Calculated properties

monoclinic ordered Sr0.5Ca0.5N2 (space group C2, monoclinic) by MACE-MPA-0 (machine-learned potential) (remark: without LO-TO splitting) -> ω_max(Γ) 1478 1/cm
triclinic Sc3CuO6 (space group P-1, triclinic) by LDA -> mean atomic volume 10.4 Å3/atom
monoclinic ordered Hf0.5Ti2.5MoGa2 (space group C2/m, monoclinic) by r2SCAN -> lowest zone-centre optic mode frequency (negative when imaginary) 82.98 1/cm
trigonal Al3P2As (space group P3m1, trigonal), +2.25% biaxial strain in the (0001) plane, other dimensions held by TASK -> calculated minimum direct band gap 3.564 eV
orthorhombic CrNiAuPd (space group Pmmm, orthorhombic) by PBEsol -> mean atomic volume 13.8 Å3/atom
tetragonal ZrCo3Al2 (space group P4/mmm, tetragonal) by PBEsol -> lowest zone-centre optic mode frequency (negative when imaginary) 116.6 1/cm
YAgS2 (space group P3m1) by PBEsol -> Debye temperature (elastic) 237.7 K
Cd2Nb2O7 (space group Fd-3m) by PBEsol -> lowest zone-centre optic mode frequency (negative when imaginary) -92.40 1/cm, average high-frequency dielectric constant 6.621, orientationally averaged refractive index in the long-wavelength limit 2.573, optical anisotropy Δn (ne − no) 0.000
cubic TiRh7 (space group Fm-3m, cubic), +2% biaxial strain in the (001) plane by HSE06 -> electronic density of states near the Fermi level (within about 0.2 eV) 0.836 states/eV per atom, strain-induced change in total energy 14.25 meV atom⁻¹, mean in-plane stress σ∥ (positive = tensile) 8.027 GPa
trigonal ordered Mg0.5Hg0.5Te (space group P3m1, trigonal), at 3 GPa by WC -> mean atomic volume 31.8 Å3/atom
hexagonal AlTe (space group P63/mmc, hexagonal) by rev-vdW-DF2 -> calculated band gap Eg 0.00 eV
HfZr4Ag (space group P4/mmm) by PET-OMAD-S (machine-learned potential) -> lowest zone-centre optic mode frequency (negative when imaginary) 58.58 1/cm
rhombohedral LiSc2BiO6 (space group R3, rhombohedral) by WC -> mean atomic volume 12.2 Å3/atom
orthorhombic Hf2Ta2C3N (space group Pmmm, orthorhombic) by PET-OMat-S (machine-learned potential) (remark: without LO-TO splitting) -> ω_max(Γ) 683 1/cm
orthorhombic Y2RhGe (space group Amm2, orthorhombic), on the lattice of Y2AuGe by HSE06 -> electronic density of states near the Fermi level (within about 0.2 eV) 0.617 states/eV per atom, mean Fermi speed 3.759 10⁵ m/s
monoclinic Ag4Al (space group C2/m, monoclinic) by LDA -> formation energy from the elements -0.10 eV atom⁻¹
rhombohedral BeHgS2 (space group R3m, rhombohedral) by r2SCAN -> hole effective mass mh* harmonically averaged over directions 0.409 mₑ
KNbCl6 (space group R-3), at 8 GPa by M06-2X -> calculated band gap Eg 5.75 eV
In3GaP3As (space group Pm), -1.5% biaxial strain in the (001) plane by TM -> mean atomic volume 24.1 Å3/atom
monoclinic Nb2Ag (space group C2/m, monoclinic) by N12 -> calculated band gap Eg 0.00 eV
RhAgCu2 (space group Pmm2) by r2SCAN -> mean atomic volume 13.7 Å3/atom
trigonal TiSi3C4 (space group P3m1, trigonal), at 5 GPa by DD-RSH-CAM -> calculated minimum direct band gap 2.226 eV
RbCrS2 (space group R3m), -1% biaxial strain in the (10-10) plane by rVV10+U -> maximum local spin moment 3.185 μ_B
rhombohedral ordered OsSi0.75Ge0.25 (space group R3, rhombohedral) by r2SCAN -> formation energy from the elements -0.24 eV atom⁻¹